Calculated properties

## perovskite-type KNbO3, (001) film at 0% biaxial strain, space group R3m
r²SCAN+rVV10 results
remark: not checked against measurements
strain energy with respect to the stress-free structure: 0.1 meV per formula unit
mean in-plane stress σ∥ (tension positive): 0.0 GPa

## RP Sr2ZrO4, (001) film at +2% biaxial strain, space group P42/ncm
PBEsol results
remark: not checked against measurements
strain energy with respect to the stress-free structure: 55.8 meV per formula unit
mean in-plane stress σ∥ (tension positive): 4.1 GPa

## Ruddlesden-Popper Sr5Ti4O13, (001) film at +3% biaxial strain, space group Cmc21
PBEsol results
remark: not checked against measurements
strain energy with respect to the stress-free structure: 297.4 meV per formula unit
mean in-plane stress σ∥ (tension positive): 5.1 GPa

## rutile cell of 8 TiO2 formula units with 2 Ti replaced with La and 1 O atom removed, lowest arrangement found, (110) film at 0% biaxial strain, space group P1
PBEsol results
remark: not checked against measurements; the rutile cell is partly reconstructed; for one orientation of the dopants
strain energy with respect to the stress-free structure: 0.0 meV per formula unit
mean in-plane stress σ∥ (tension positive): 0.0 GPa

## r-TiO2 (rutile phase), (100) film clamped to the lattice of SnO2, space group Pnn2
LDA results
remark: not checked against measurements
strain energy with respect to the stress-free structure: 272.0 meV per formula unit
mean in-plane stress σ∥ (tension positive): 15.2 GPa
strain applied to the film plane via the basal-plane lattice parameter (tension positive): 3.80 %
imposed in-plane lattice strain via the c-axis length (+ = tensile): 9.34 %

## RP Sr2TiO4, (001) film at +3% biaxial strain, space group Aea2
PBEsol results
remark: not checked against measurements; functionals give different space groups
strain energy with respect to the stress-free structure: 118.4 meV per formula unit
mean in-plane stress σ∥ (tension positive): 5.3 GPa

## rutile TiO2 with 1 Ti replaced by Zr in a supercell of 8 formula units, (110) film clamped to the lattice of SnO2, space group P1
PBEsol results
remark: not checked against measurements; functionals give different space groups; for one orientation of the dopants
strain energy with respect to the stress-free structure: 201.4 meV per formula unit
mean in-plane stress σ∥ (tension positive): 13.5 GPa
strain applied to the film plane via the basal-plane lattice parameter (tension positive): 2.90 %
imposed in-plane lattice strain via the c-axis length (+ = tensile): 7.74 %

## r-TiO2 (rutile phase), (001) film strained 50% of the way to the lattice of RhO2, space group P42/mnm
LDA results
remark: not checked against measurements
strain energy with respect to the stress-free structure: 13.8 meV per formula unit
mean in-plane stress σ∥ (tension positive): -5.6 GPa
applied biaxial strain (positive for tension): -1.35 %

## perovskite SrTiO3:Ba (3 Ba_Sr per 4 f.u.), lowest arrangement found, (001) film at -3% biaxial strain, space group P4mm
PBEsol results
remark: not checked against measurements; for one orientation of the dopants
strain energy with respect to the stress-free structure: 75.2 meV per formula unit
mean in-plane stress σ∥ (tension positive): -7.4 GPa

## anatase phase of TiO2, (001) film strained 50% of the way to the lattice of SrRuO3, space group I41/amd
PBEsol results
remark: not checked against measurements
strain energy with respect to the stress-free structure: 18.0 meV per formula unit
mean in-plane stress σ∥ (tension positive): 5.0 GPa
applied biaxial strain (positive for tension): 1.73 %

## perovskite-type LaAlO3, (001) film at +3% biaxial strain, space group Imma
LDA results
remark: not checked against measurements
strain energy with respect to the stress-free structure: 99.0 meV per formula unit
mean in-plane stress σ∥ (tension positive): 9.9 GPa

## perovskite-type SrTiO3, (110) film at +3% biaxial strain, space group Cc
PBEsol results
remark: not checked against measurements
strain energy with respect to the stress-free structure: 89.5 meV per formula unit
mean in-plane stress σ∥ (tension positive): 7.5 GPa